DFT results

In₅GaP₅Sb (Pmm2), phosphorus-site silicon (site 3 of 5), 1 in 20
functional: PBEsol
energy of substitution: 1.39 eV

HfSi₂C₃ (Imm2), hafnium-site lutetium, 1 in 9
functional: r²SCAN+rVV10
energy of substitution: 1.33 eV

Bi₂Si₃O₉ (P6₃/m), bismuth-site strontium, 1 in 4
functional: HSE06
energy of substitution: -2.12 eV

magnesium zinc tungsten oxide (Mg₂ZnWO₆) (R3), magnesium-site gallium (site 2 of 2), 1 in 8
functional: r2SCAN
energy of substitution: 3.47 eV

Au3TaSe4 (P-43m), Zr substituting for Ta, 1 in 4
functional: MACE-MPA-0 (machine-learned potential)
energy of substitution: -1.13 eV

corundum-type In₂S₃, indium-site titanium, 1 in 16
functional: HSE06
remark: doubtful: it includes the strain energy of another functional's geometry
energy of substitution: -1.98 eV

luzonite Cu₃AsS₄, arsenic-site gold, 1 in 4
functional: optB88-vdW
remark: doubtful: it includes the strain energy of another functional's geometry
energy of substitution: 0.58 eV

Ca-La-In compound Ca₂LaIn₉ (P4/mmm), calcium-site strontium, 1 in 4
functional: WC
remark: doubtful: it includes the strain energy of another functional's geometry
energy of substitution: 0.04 eV

barium iridium phosphide (BaIr₈P₄) (P-1), phosphorus-site tellurium, 1 in 8
functional: PBEsol
energy of substitution: 2.53 eV

CuH₃NCl (I2₁3), chlorine-site oxygen, 1 in 8
functional: r²SCAN+D3(BJ)-ATM
energy of substitution: 1.85 eV

TiMoSiGe (Pmm2), germanium-site aluminum, 1 in 8
functional: PBEsol
energy of substitution: 0.28 eV

Sc-Ga-Al compound ScGaAl (P-6m2), scandium-site tungsten, 1 in 12
functional: r2SCAN
remark: doubtful
energy of substitution: 3.15 eV